First-principles data

We ran rVV10 on Bi$_2$Sb$_4$S$_3$Te$_6$ (Cm) and found that its formation enthalpy is -0.21 eV atom⁻¹.

We ran r²SCAN on In$_6$P$_4$SbAs (C222) and found that its m$_e$* is 0.04 m0.